Computed values

Within optB88-vdW, Ca4BiSb3Se8F4 in I4mm (remark: doubtful: it includes the strain energy of another functional's geometry) is found to have an energy of mixing from CaBiSe2F and CaSbSe2F in the P4/nmm structure of 0.712 meV/atom.